First-principles data

At the DFT (LDA) level, a film, in (001) orientation, of NiO (about 10 Å thick, with Cu for the outermost Ni) shows a calculated electronic band gap of 0.00 eV.

At the DFT-PBEsol level, the (111) face of fluorite-type PtSn<sub>2</sub> (14.9 Å film) shows a surface energy per unit area of 0.66 J/m2.

According to DFT-r2SCAN, Na<sub>4</sub>SiGeO<sub>6</sub> in Cm, monoclinic (remark: doubtful: it includes the strain energy of another functional's geometry) has a Na<sub>2</sub>SiO<sub>3</sub>–Na<sub>2</sub>GeO<sub>3</sub> mixing energy (Cmc21 endmembers as reference) of 3 meV per atom.

According to PET-MAD-S 1.6+D3(BJ) (machine-learned potential), In<sub>3</sub>GaP<sub>4</sub> in P-43m, cubic has a formation energy from the elements of -0.38 eV atom⁻¹.